## rhombohedral RhF3 (R-3c), negative charge carriers (e⁻)
r2SCAN + spin-orbit coupling results
remark: The undoped crystal's own electrons and holes change the coefficient by 10 μV/K or more up to 10¹⁸ per cm³ at 900 K, and the second set's often at heavier doping and lower temperature too. Those values hang on the gap, and on giving electrons and holes the same relaxation time. r2SCAN usually makes a gap too narrow. HSE06 gives these bands a gap of 3.12 eV
absolute Seebeck coefficient S(T = 300 K) at doping level N = 1e+18 cm⁻³: -784 uV/K
absolute Seebeck coefficient S(T = 300 K) at doping level N = 1e+19 cm⁻³: -585 uV/K
absolute Seebeck coefficient S(T = 300 K) at doping level N = 1e+20 cm⁻³: -388 uV/K
absolute Seebeck coefficient S(T = 300 K) at doping level N = 1e+21 cm⁻³: -199 uV/K

## orthorhombic Zn2TiO4 (Imma), negative charge carriers (e⁻)
HSE06 + spin-orbit coupling results
absolute Seebeck coefficient S(T = 300 K) at doping level N = 1e+18 cm⁻³: -501 uV/K
absolute Seebeck coefficient S(T = 300 K) at doping level N = 1e+19 cm⁻³: -306 uV/K
absolute Seebeck coefficient S(T = 300 K) at doping level N = 1e+20 cm⁻³: -134 uV/K
absolute Seebeck coefficient S(T = 300 K) at doping level N = 1e+21 cm⁻³: -53 uV/K

## α-HoSF, negative charge carriers (e⁻)
r2SCAN + spin-orbit coupling results
absolute Seebeck coefficient S(T = 300 K) at doping level N = 1e+18 cm⁻³: -385 uV/K
absolute Seebeck coefficient S(T = 300 K) at doping level N = 1e+19 cm⁻³: -196 uV/K
absolute Seebeck coefficient S(T = 300 K) at doping level N = 1e+20 cm⁻³: -60 uV/K

## triclinic Ba2P2TeO9 (P-1), negative charge carriers (e⁻)
HSE06 + spin-orbit coupling results
absolute Seebeck coefficient S(T = 300 K) at doping level N = 1e+18 cm⁻³: -604 uV/K
absolute Seebeck coefficient S(T = 300 K) at doping level N = 1e+19 cm⁻³: -406 uV/K
absolute Seebeck coefficient S(T = 300 K) at doping level N = 1e+20 cm⁻³: -209 uV/K
absolute Seebeck coefficient S(T = 300 K) at doping level N = 1e+21 cm⁻³: -42 uV/K

## MgCd4O5 (I-4), electrons
HSE06 + spin-orbit coupling results
absolute Seebeck coefficient S(T = 300 K) at doping level N = 1e+18 cm⁻³: -304 uV/K
absolute Seebeck coefficient S(T = 300 K) at doping level N = 1e+19 cm⁻³: -129 uV/K
absolute Seebeck coefficient S(T = 300 K) at doping level N = 1e+20 cm⁻³: -35 uV/K

## Ba2ZnHfS5 (Cmc21), electrons
HSE06 + spin-orbit coupling results
absolute Seebeck coefficient S(T = 300 K) at doping level N = 1e+18 cm⁻³: -458 uV/K
absolute Seebeck coefficient S(T = 300 K) at doping level N = 1e+19 cm⁻³: -265 uV/K
absolute Seebeck coefficient S(T = 300 K) at doping level N = 1e+20 cm⁻³: -105 uV/K
absolute Seebeck coefficient S(T = 300 K) at doping level N = 1e+21 cm⁻³: -17 uV/K

## CaC6 (R-3m), electrons
r2SCAN + spin-orbit coupling results
remark: The undoped crystal's own electrons and holes change the coefficient by 10 μV/K or more up to 10²⁰ per cm³ at 300 K, up to 10²¹ at 600 K and up to 10²¹ at 900 K, and the second set's often at heavier doping and lower temperature too. Those values hang on the overlap, and on giving electrons and holes the same relaxation time. r2SCAN can close a real gap. HSE06 gives these bands no gap
absolute Seebeck coefficient S(T = 300 K) at doping level N = 1e+18 cm⁻³: -2 uV/K
absolute Seebeck coefficient S(T = 300 K) at doping level N = 1e+19 cm⁻³: -2 uV/K
absolute Seebeck coefficient S(T = 300 K) at doping level N = 1e+20 cm⁻³: -2 uV/K
absolute Seebeck coefficient S(T = 300 K) at doping level N = 1e+21 cm⁻³: -1 uV/K

## tetragonal BaRh2Ge2 (I4/mmm), hole carriers
HSE06 + spin-orbit coupling results
absolute Seebeck coefficient S(T = 300 K) at doping level N = 1e+18 cm⁻³: 1 uV/K
absolute Seebeck coefficient S(T = 300 K) at doping level N = 1e+19 cm⁻³: 1 uV/K
absolute Seebeck coefficient S(T = 300 K) at doping level N = 1e+20 cm⁻³: 1 uV/K
absolute Seebeck coefficient S(T = 300 K) at doping level N = 1e+21 cm⁻³: 2 uV/K

## orthorhombic AgHg2BS4 (Pmn21), negative charge carriers (e⁻)
r2SCAN + spin-orbit coupling results
absolute Seebeck coefficient S(T = 300 K) at doping level N = 1e+18 cm⁻³: -251 uV/K
absolute Seebeck coefficient S(T = 300 K) at doping level N = 1e+19 cm⁻³: -94 uV/K
absolute Seebeck coefficient S(T = 300 K) at doping level N = 1e+20 cm⁻³: -27 uV/K

## hexagonal Ba4Ta2O9 (P63/m), negative charge carriers (e⁻)
HSE06 + spin-orbit coupling results
absolute Seebeck coefficient S(T = 300 K) at doping level N = 1e+18 cm⁻³: -592 uV/K
absolute Seebeck coefficient S(T = 300 K) at doping level N = 1e+19 cm⁻³: -396 uV/K
absolute Seebeck coefficient S(T = 300 K) at doping level N = 1e+20 cm⁻³: -210 uV/K
absolute Seebeck coefficient S(T = 300 K) at doping level N = 1e+21 cm⁻³: -54 uV/K

## tetragonal Ag2MgTiSe4 (I-4), hole carriers
HSE06 + spin-orbit coupling results
absolute Seebeck coefficient S(T = 300 K) at doping level N = 1e+18 cm⁻³: 600 uV/K
absolute Seebeck coefficient S(T = 300 K) at doping level N = 1e+19 cm⁻³: 404 uV/K
absolute Seebeck coefficient S(T = 300 K) at doping level N = 1e+20 cm⁻³: 223 uV/K
absolute Seebeck coefficient S(T = 300 K) at doping level N = 1e+21 cm⁻³: 88 uV/K

## triclinic Au3ScO6 (P-1), hole carriers
r2SCAN + spin-orbit coupling results
remark: The undoped crystal's own electrons and holes change the coefficient by 10 μV/K or more up to 10¹⁸ per cm³ at 900 K, and the second set's often at heavier doping and lower temperature too. Those values hang on the gap, and on giving electrons and holes the same relaxation time. r2SCAN usually makes a gap too narrow. HSE06 gives these bands a gap of 2.52 eV
absolute Seebeck coefficient S(T = 300 K) at doping level N = 1e+18 cm⁻³: 605 uV/K
absolute Seebeck coefficient S(T = 300 K) at doping level N = 1e+19 cm⁻³: 408 uV/K
absolute Seebeck coefficient S(T = 300 K) at doping level N = 1e+20 cm⁻³: 218 uV/K
absolute Seebeck coefficient S(T = 300 K) at doping level N = 1e+21 cm⁻³: 95 uV/K